Computed values

* TaMoSe3Te [Pmm2]: HSE06 (remark: doubtful: the cell's symmetry or starting geometry may have kept it from a lower structure) density of states within about 0.4 eV of the Fermi energy 0.425 states/eV per atom
* CsNiC3N3S3 [P21/c]: PBEsol+DMFT maximum long-time d-shell magnetic moment in the paramagnetic phase 1.796 μ_B, largest instantaneous d-shell moment m_inst 1.865 μ_B
* HfSeHBr [R3m], sheet, 1 layer: HISS+SOC (remark: doubtful) electron affinity 3.7 eV
* BaIrPtGa2 [P4/nmm], neutral gallium-on-iridium antisite (Ga_Ir), 30-atom cell: HSE06 density of states within about 0.4 eV of the Fermi energy 0.395 states/eV per atom
* Ru8Si [C2/m]: r²SCAN a-axis lattice constant 8.872 angstrom, length of lattice vector b 8.027 angstrom, c-axis length 3.780 angstrom, volumetric mass density 11.41 g/cm3, avg. NN distance rNN 2.618 angstrom, mean interatomic distance between silicon and its 12 nearest neighbouring atoms 2.708 angstrom
* HfSi2 [C2/c]: MS-PBEl density of states within about 0.4 eV of the Fermi energy 0.252 states/eV per atom
* Zr3GaN [Cmcm], oxygen atom occupying a nitrogen lattice site (O_N), 1 in 6: r2SCAN+D3(BJ) energy of substitution -1.6 eV
* SnGeSi4N8 [Pm]: r²SCAN electron effective mass 0.43 mₑ
* Pt3PdNi2Si6 [Pmm2]: PET-OMat-S (machine-learned potential) formation energy per atom -0.5 eV/atom
* Mg2NiAg [P4/mmm], (110) face, 6.5 Å film: r²SCAN avg. NN distance rNN 2.624 angstrom, film thickness measured between the outermost atomic centers 4.496 angstrom, shortest interatomic distance 2.453 angstrom
* PtAuAl2 [P21/c]: r²SCAN average volume per atom 16 A^3/atom
* In2SiS2Se [P-1], sheet, 1 layer: r2SCAN-L electron affinity 2.8 eV
* Ta2Nb2MoSe10 [R3m], neutral missing selenium atom (v_Se) (site 2 of 10), 45-atom cell, from the pure elements: r2SCAN+D3(BJ) formation enthalpy 2.5 eV
* Zr5Pt3 [P63/mcm], molybdenum atom occupying a zirconium lattice site (Mo_Zr) (8-fold site), 1 in 20: PET-MAD-S 1.6 (machine-learned potential) energy of substitution 0.4 eV
* HfGe2Si3N8 [R-3m], indium atom occupying a silicon lattice site (In_Si), 1 in 6: PBEsol energy of substitution 5.2 eV
* LaSi [Cmcm]: HSE06 formation energy per atom -0.8 eV/atom; vs measured: LaSi (Pnma): formation enthalpy = -0.65 eV/atom (298 K)
* NaAlSi [P4/nmm], (100) face, 8.2 Å film: PBEsol (remark: doubtful: the gap is so narrow that the bands may be crossed or inverted) computed minimum direct band gap 0.061 eV
* zircon-type PrCrO4, (110) face, 5.1 Å film: PBEsol avg. NN distance rNN 1.796 angstrom, film thickness measured between the outermost atomic centers 4.461 angstrom, shortest interatomic distance 1.671 angstrom
* LaNi2In [P63/mmc]: PET-OMat-S (machine-learned potential) C44 25.71 GPa, Voigt-Reuss-Hill Poisson ratio ν_VRH 0.326, vL (polycrystal) 3.704 km s⁻¹, shear sound speed (polycrystalline) 1.884 km s⁻¹, θD^el 231.3 K
* Nb3S5 [P1], Zr substituting for Nb (site 3 of 6), 1 in 12: r2SCAN+SOC (remark: doubtful: it includes the strain energy of another functional's geometry) energy of substitution -0.8 eV
* HfNi2Si2 [I4/mmm], Cd substituting for Ni, 1 in 10: r2SCAN+rVV10 density of states within about 0.4 eV of the Fermi energy 0.436 states/eV per atom
* TlGeSbBr6 [P312], neutral interstitial copper atom (Cu_i), 27-atom cell: HLE16 computed largest eigenvalue gap in the neighborhood of the Fermi level 1.666 eV, computed occupied-unoccupied gap 0.000 eV
* Pt7Ni5 [P2/m]: PBEsol (remark: doubtful: it relaxed to a cell whose proportions differ from the given one's by over 8%) density of states within about 0.4 eV of the Fermi energy 1.502 states/eV per atom, spin polarisation near the Fermi level -33.38 %, largest on-site spin moment 0.703 μ_B
* K2YSbSe4 [P2/m], phosphorus atom occupying a selenium lattice site (P_Se) (next to 1 Sb and 2 Y), 1 in 16: HLE17 (remark: doubtful: the cells may differ in a second way, such as a distortion that only some of them made, so their differences needn't come from the stated change) computed largest eigenvalue gap in the neighborhood of the Fermi level 1.888 eV
* Mg2Ir3Zn6 [C2/m], (001) face, 9.5 Å film: optB86b-vdW density of states within about 0.2 eV of the Fermi energy 0.380 states/eV per atom
* Cd2Zn4S2TeSe3 [C2]: PBEsol average volume per atom 21 A^3/atom
* TiSiC2 [P-4m2], B substituting for C, 1 in 16: r2SCAN+rVV10 M_tot per cell 1 μ_B, largest on-site spin moment 0.278 μ_B
* ScZnSn [Pnma], (010) face, 8.6 Å film: r2SCAN+D3(BJ)-ATM density of states within about 0.2 eV of the Fermi energy 0.575 states/eV per atom
* Au2GaSb [I-42d]: PET-OMat-S (machine-learned potential) lowest zone-centre optic mode frequency (negative when imaginary) 25.13 cm-1
* Pd8InSn2 [Immm], neutral missing tin atom (v_Sn), 33-atom cell, from the pure elements: HSE06 (remark: doubtful: it includes the strain energy of another functional's geometry) formation enthalpy 3.7 eV
* VCoNi3Si7 [Amm2], arsenic atom occupying a silicon lattice site (As_Si) (site 3 of 5), 1 in 14: HSE12s density of states within about 0.4 eV of the Fermi energy 0.301 states/eV per atom
* HfPdCuGa [F-43m], (110) face, 6.6 Å film: r²SCAN vacuum work function 4.3 eV